{"compound": "ordered Zr0.25Hf0.75O2", "space_group": "P2/m", "method": "MACE-MPA-0 (machine-learned potential)", "ΔH_f [eV atom⁻¹]": -3.65}
{"compound": "lithium gold indium germanide (Li4AuInGe2)", "space_group": "R-3m", "method": "revPBE", "remark": "doubtful: it includes the strain energy of another functional's geometry", "ΔH_f [eV atom⁻¹]": -0.30}
{"compound": "Sn4S3Se5", "space_group": "Cm", "system": "Cm order with 46% unlike pairs", "method": "PET-OMat-S+D3(BJ) (machine-learned potential)", "ΔH_f [eV atom⁻¹]": -0.44}
{"compound": "Ti2SeS", "space_group": "P-6m2", "method": "PBEsol", "remark": "doubtful: it includes the strain energy of another functional's geometry", "ΔH_f [eV atom⁻¹]": -1.37}
{"compound": "hexagonal TaSi2", "experimental value": "formation enthalpy -119.3 kJ/mol (hexagonal)", "method": "PW91", "remark": "doubtful: it includes the strain energy of another functional's geometry", "ΔH_f [eV atom⁻¹]": -0.42}
{"compound": "Sr2RhO2S2", "space_group": "I4/mmm", "method": "PBE", "remark": "doubtful: it includes the strain energy of another functional's geometry", "ΔH_f [eV atom⁻¹]": -1.54}
{"compound": "WSn2", "space_group": "P6422", "method": "MACE-MPA-0 (machine-learned potential)", "ΔH_f [eV atom⁻¹]": 0.54}
{"compound": "titanium niobium aluminum carbide (TiNbAlC)", "space_group": "P-6m2", "method": "PBE", "remark": "doubtful: it includes the strain energy of another functional's geometry", "ΔH_f [eV atom⁻¹]": -0.67}
{"compound": "Sn2GeP4", "space_group": "P21/m", "method": "r2SCAN", "remark": "doubtful", "ΔH_f [eV atom⁻¹]": 0.25}
{"compound": "yttrium scandium aluminum nitride (YSc2AlN4)", "space_group": "R3m", "method": "PET-MAD-S 1.6 (machine-learned potential)", "ΔH_f [eV atom⁻¹]": -1.86}
{"compound": "ordered InTe0.5Se0.5", "space_group": "R3m", "method": "PBE+D3", "ΔH_f [eV atom⁻¹]": -0.44}
{"compound": "ordered LuSc0.5In0.5N2", "space_group": "I-4m2", "method": "PBE", "ΔH_f [eV atom⁻¹]": -1.46}
{"compound": "intermetallic Li4AgInSn2", "space_group": "R-3m", "method": "PBEsol", "ΔH_f [eV atom⁻¹]": -0.35}
{"compound": "6H-CdI2", "space_group": "P3m1", "experimental value": "CdI2 (hexagonal): formation enthalpy -204.2 kJ/mol, or -0.7055 eV/atom (298 K)", "method": "SevenNet-l3i5+D3(BJ) (machine-learned potential)", "ΔH_f [eV atom⁻¹]": -0.86}
{"compound": "PbCdS2", "space_group": "P-6m2", "method": "vdW-DF-C09", "remark": "doubtful: it includes the strain energy of another functional's geometry", "ΔH_f [eV atom⁻¹]": -0.38}
{"compound": "SnCd4SeTe4", "space_group": "R3m", "method": "LDA", "ΔH_f [eV atom⁻¹]": -0.30}
{"compound": "gadolinium yttrium oxide (GdYO3)", "space_group": "P3m1", "method": "LDA", "ΔH_f [eV atom⁻¹]": -3.91}
{"compound": "ordered In0.5Ga0.5P0.5Sb0.5", "space_group": "Pmm2", "method": "PET-OMat-S (machine-learned potential)", "ΔH_f [eV atom⁻¹]": -0.15}
{"compound": "LiZnH2", "space_group": "P4/mmm", "method": "PET-OMAD-S (machine-learned potential)", "ΔH_f [eV atom⁻¹]": -0.03}
{"compound": "rock-salt YN", "space_group": "Fm-3m", "experimental value": "formation enthalpy -299.2 kJ/mol (cubic, 298 K)", "method": "PET-OMAD-S (machine-learned potential)", "ΔH_f [eV atom⁻¹]": -1.88}
{"compound": "nickel tin chloride (NiSnCl6)", "space_group": "R3", "method": "rev-vdW-DF2", "ΔH_f [eV atom⁻¹]": -0.97}
{"compound": "Sr3BAsO3", "space_group": "P63/mmc", "method": "PBE", "ΔH_f [eV atom⁻¹]": -2.36}
{"compound": "ordered Ba0.5Sr0.5Zr0.5Ti0.5O3", "space_group": "P42/m", "method": "MACE-MPA-0 (machine-learned potential)", "ΔH_f [eV atom⁻¹]": -3.31}
{"compound": "BiP", "space_group": "F-43m", "method": "PBE+D3(BJ)", "ΔH_f [eV atom⁻¹]": 0.44}